First-principles data

| Compound | Symmetry | Case | Functional | Remark | Result |
|---|---|---|---|---|---|
| amorphous InGaZnO_x (In/Ga/Zn molar ratio 5/1/3) | - | In atom (bonded to 5 O; 3.41 Å from the defect) at an O vacancy holding two H (charge +2; as one H on metal and a hydroxyl; the missing O was bonded to 2 In, 1 Ga and 1 Zn; nearest metals In at 2.2 Å, Zn at 2.2 Å, In at 2.3 Å, Ga at 2.3 Å and In at 3.4 Å) | HSE06 on r2SCAN geometries | such values missed their lab check, which had only other elements; a learned potential made the glass | C_Q(¹¹⁵In) 343 MHz |
| silicon nitride wet-etch step in which aqueous HF with HCl breaks the Si-N bond of the model cluster Si(NHSiH3)(NH2)2-NH2 | - | explicit solvation by 3 extra waters, 1 molar etchant in preassociated form, associative channel | PBE0-D3(BJ)/SMD//B3LYP-D4 | this method missed its lab check; the change with temperature is unreliable; ωB97M-V's Si-N barriers are far below those from measured etch rates | log₁₀(k_TST/s⁻¹) per bond (80 °C, [preassociated etchant] = 1 M) 8.1 |
| reaction ScCp2Cl(g) + 5/2 SiH3N(CH3)2(g) → ScSi(s) + 25/4 C2H4(g) + SiH3Cl(g) + 5/2 HCN(g) + 1/2 SiH4(g) | - | - | r2SCAN+rVV10//rev-vdW-DF2 | this method missed its lab check, putting depositions too far uphill | ΔE_el for the reaction 9.08 eV; ΔG at 200 °C with each gas at 1 bar 3.60 eV; ΔG at 300 °C with each gas at 1 bar 2.56 eV; ΔG at 400 °C with each gas at 1 bar 1.53 eV |
| HfZrO4 | P-1 | interstitial Pd, an ordered alloy, in the growth that favours it most, with chemical potentials relative to the elements of 0 eV for Pd | r2SCAN with HSE06 band edges | a lower state may be missing; the defect may not keep this charge in a larger cell; not checked against measurements | energy of formation for net charge -4 with the electron chemical potential at the VBM 24.52 eV |
| amorphous In-Ga-Zn oxide (In:Ga:Zn = 2:1:3) | - | In atom (bonded to 6 O; 3.77 Å from the defect) at an O vacancy holding one H (charge +1; as H on metal; the missing O was bonded to 4 In; nearest metals In at 2.1 Å, In at 2.2 Å, In at 2.4 Å, In at 2.7 Å and Zn at 3.0 Å) | HSE06 on r2SCAN geometries | such values missed their lab check, which had only other elements; a learned potential made the glass; the sign means little, as η is near 1 | C_Q(¹¹⁵In) 148 MHz |
| α-cristobalite SiO2(101) surface with 4.9 single silanol groups per nm² | - | band of the antisymmetric Si-O stretch of O bonded to two Si (one mode per cell) at the reacting site before the step O-SiMe3* + Sn(NMe2)4 → O-Sn(NMe2)3* + SiMe3(NMe2) (earlier: SiMe3(NMe2) binds at O-H and loses NMe2 as HNMe2), lateral cell size 1.6 nm² | r2SCAN+rVV10 | such values missed their lab check in r2SCAN+rVV10 | harmonic frequency ω 1085 cm-1; vibrational wavenumber in the harmonic approximation with hydrogen exchanged for deuterium 1085 cm-1 |
| amorphous Ga-Zn-O with Ga:Zn = 2:1 | - | O atom (bonded to 2 Ga and 1 Zn; 3.38 Å from the defect) at interstitial H (charge -1; as a hydroxyl; nearest metals Ga at 2.5 Å, Ga at 2.5 Å, Ga at 2.6 Å, Ga at 3.0 Å and Ga at 3.1 Å) | r2SCAN | such values missed their lab check; a learned potential made the glass; metals trap two of the electrons; includes a lasting rearrangement of the glass | ¹⁷O C_Q 4.86 MHz; electric-field-gradient (EFG) asymmetry η 0.19 |
| bare Si(100), with buckled dimers (p(2×2)) | - | surface Si atom (bonded to 3 Si, and to Mo of the adsorbate; 0.2 Å below the adsorbate-free surface's top heavy atom; one of 2 alike) beside reacted MoCl5 (split into Cl3Mo (on Si) and 2 × Cl (on Si)), coverage 0.85 per nm² | r2SCAN+rVV10 | other products may be lower | min. Si-Si bond distance 2.34 Å; longest Si–Si bond length 2.39 Å; Si–Mo bond length to the adsorbate 2.67 Å |
| θ-Al2O3 | C2/m | Mg on Al's site next to Si on Al's site, charge -1, spin 1/2, on the Al site with 4 O at a mean 1.77 Å and the Al site with 6 O at a mean 1.93 Å, about C1 symmetry, nucleus: O with 1 Si at 1.71 Å and 2 Al at 1.82 to 1.84 Å, 1.71 Å from the atom with the most spin | DD-PBE0 on HSE06 geometries | this charge is never the stable one | isotropic part of the ¹⁷O hyperfine tensor -164 MHz; ¹⁷O dipolar hyperfine coupling T (A∥ = a_iso + 2T) -15.2 MHz; electric quadrupole interaction constant eQV_zz/h of O-17 3.77 MHz; net unpaired spin inside the atomic Voronoi polyhedron 0.105 electrons |
| a-Ta3N5 | - | reaction Ta-N + H2 → Ta-H + H-N of one molecule with one Ta-N bond, lowest identified by screening such bonds | PBE0-D3(BJ) on r2SCAN+rVV10 geometries | the same calculation in r2SCAN+rVV10 missed its lab check on reaction energies; a learned potential made the glass; the search is unsure in glasses with a metal; the attacked bond doesn't fully break | energy of reaction from the separated gas molecule and glass, negative when energetically favored -0.61 eV |
| amorphous In-Zn-O with In:Zn = 1:5 | - | O atom (bonded to 4 Zn; 2.76 Å from the defect) at interstitial H (charge -1; as H on metal; nearest metals Zn at 1.6 Å, Zn at 1.7 Å, Zn at 2.4 Å, Zn at 2.5 Å and In at 3.1 Å) | HSE06 on r2SCAN geometries | such values missed their lab check; a learned potential made the glass; usually not the lowest form at this charge; the sign means little, as η is near 1 | ¹⁷O C_Q -0.86 MHz |
| HfO2/Si(001) interface | - | Si atom (bonded to 1 H at 1.51 Å, 1 O at 1.67 Å and 2 Si at 2.34 to 2.37 Å; bonded to the added H; 0.5 Å into the Si from the interface) at an O vacancy with added 2 H (charge 0; at the interface) in a stack | HSE06 | one small model of the interface | ground-state Si partial charge from intrinsic atomic orbitals 0.63 e |
| a free-standing (101) film of 6 cation layers cut from tetragonal (P42/nmc) Hf0.5Zr0.5O2 | - | indexed on a 3.6 × 3.6 × 5.2 Å cell, Hf and Zr in alternate planes, with 2 H2O taken up on each face, doped with 2 La for Hf and 1 O vacancy per 45 Å² cell, dopants in the outermost cation layer at the face with the higher vacuum level before doping | one-shot HSE06 on r2SCAN+rVV10 orbitals and geometries | the same calculation in r2SCAN+rVV10 missed its lab check; includes a lasting rearrangement of the host; the doped film is only metastable with the dopants in the middle | E_seg vs. slab center (negative favors segregation) -0.529 eV per La |
| [Sn(H3SiO4)(OH)3(H2O)2](aq) + H4SiO4(aq) = [Sn(H3SiO4)2(OH)2(H2O)2](aq) + H2O | - | ligand, in any protonation state: silicate | ωB97M-V/C-PCM//B3LYP-D4 with no outer waters | not checked against measurements, and ωB97M-V/SMD's mean absolute error on binding constants is 9.3 log units | log_10 K (25 °C) 3.3 |
| gaseous Rh(acac)(CO) | - | name: (acetylacetonato)(carbonyl)rhodium | binary-encounter-Bethe (BEB) theory on G0W0 levels//ωB97X-D3(BJ) | not checked against measurements | electron-impact TICS at 8 eV 0.0487 Å²; electron-impact TICS at 10 eV 0.962 Å²; electron-impact TICS at 12 eV 2.31 Å²; electron-impact TICS at 15 eV 4.66 Å²; electron-impact TICS at 20 eV 9.91 Å²; electron-impact TICS at 30 eV 17.6 Å² |
| amorphous In-Ga-Zn oxide (In:Ga:Zn = 2:1:2) | - | O atom (bonded to 1 In, 1 Ga and 2 Zn; 3.06 Å from the defect) at interstitial H (charge -1; as H on metal; nearest metals Zn at 1.7 Å, Ga at 2.0 Å, Zn at 2.0 Å, Ga at 3.1 Å and Zn at 3.2 Å) | HSE06 on r2SCAN geometries | such values missed their lab check; a learned potential made the glass; usually not the lowest form at this charge | ¹⁷O C_Q 2.63 MHz |